## otherwise bare Si(001)-2×1 surface with a full top layer of As atoms, neutral S atom on Si's site, periodic surface cell, 2.36 nm²
HSE06-D3(BJ)//r2SCAN+rVV10 results
remark: r2SCAN+rVV10 missed its lab check; its electronic state is in doubt; may include the trapping of the dopant's carrier; the dopant has lost some of that site's bonds
E$_{seg}$(9→4), inter-row site, negative = favourable: -0.12 eV